Calculated properties

DFT-PBEsol run on Mn-doped Σ7 (321)[-111] symmetric tilt grain boundary in fcc Cu, 1 solute atom per 0.96 nm² (remark: the same calculation in r2SCAN missed its lab check) finished: segregation energy at the preferred site with respect to the substitutional position in bulk Cu (negative = exothermic) = -0.24 eV